Simulation summary

Task: estimate the SevenNet-0 (machine-learned potential) result for orthorhombic K3F2Br (Immm) (uniaxial strain ε = +4.5% along [100]) (remark: without LO-TO splitting).
Answer: highest Γ-point phonon frequency 211 1/cm